Simulation summary

DFT (PBEsol) run on RbKNaP [P63mc] finished: calculated bandgap energy = 0.34 eV
DFT (r2SCAN) run on Al6N2P3As [Cm] finished: hole conductivity effective mass (directional harmonic mean) = 0.381 mₑ
PET-MAD-S 1.6 (machine-learned potential) run on GaBSi4As2 [I-4] finished: formation enthalpy = 0.00 eV/atom
DFT (r2SCAN) run on Hg2SiTe4 [I-42m, no. 121] (remark: doubtful) finished: hole conductivity effective mass (directional harmonic mean) = 0.210 mₑ
HLE16 run on Rb2KAg3Sb2 [R-3m, no. 166], (10-10) in-plane biaxial strain of +2% finished: calculated minimum direct band gap = 2.469 eV
DFT (r2SCAN) run on Cu2SrSnSe4 [I-42m], at 2 GPa (remark: doubtful: the gap is so narrow that the bands may be crossed or inverted) finished: calculated minimum direct band gap = 0.460 eV
DFT (PBEsol) run on In2S3 [R-3c], +1% uniaxial strain along [11-20], other dimensions held finished: m_e* = 0.07 mₑ
MACE-MPA-0 (machine-learned potential) run on MnCu3Al2 [P4/mmm] (remark: not the ground state) finished: G_VRH = 33.24 GPa, E_VRH = 91.67 GPa, stiffness matrix element C11 = 131.0 GPa, stiffness matrix element C12 = 124.2 GPa, stiffness matrix element C13 = 119.1 GPa, stiffness matrix element C33 = 152.5 GPa
PET-OMat-S (machine-learned potential) run on Ca2Sn [Pnma] finished: formation enthalpy = -0.65 eV/atom
DFT (r2SCAN) run on Zn4SnTe5 [Imm2] finished: m_e* = 0.79 mₑ
DFT (PBEsol) run on LaSnO2Br [I4mm, no. 107] finished: stiffness matrix element C13 = 19.88 GPa, stiffness matrix element C33 = 30.22 GPa, stiffness matrix element C44 = 29.04 GPa, polycrystalline Poisson's ratio ν (Hill average) = 0.190, polycrystalline longitudinal sound velocity = 3.593 km/s, polycrystalline transverse sound velocity = 2.222 km/s
hybrid DFT (HSE06) run on Sr2Ni3O8 [C2/m] finished: calculated bandgap energy = 2.26 eV
DFT (LDA) run on Ga2In3N5 [I4/mmm, no. 139] finished: density of electronic states g(E) within roughly 0.2 eV on either side of the Fermi level = 0.109 states/eV per atom
PBEsol+DMFT run on Ti2NbB4 [Immm, no. 71] finished: long-time d-shell moment in the paramagnet (maximum over sites) = 0.073 μB, maximum instantaneous local moment of a d shell = 1.673 μB, mass enhancement m*/m = 1.102
hybrid DFT (HSE06) run on MgTl2Se4 [P-42m, no. 111] finished: D_calc = 5.967 g/cm3, ⟨d_NN⟩ = 2.611 Å, lattice parameter a = 5.938 Å, lattice parameter c = 5.912 Å, mean Tl-site bond distance (CN = 4) = 2.666 Å
DFT (PBEsol) run on SrIn [Pm-3m, no. 221] finished: polycrystalline longitudinal sound velocity = 3.325 km/s, polycrystalline transverse sound velocity = 1.950 km/s, Debye temperature Θ_D from the average sound velocity = 202.7 K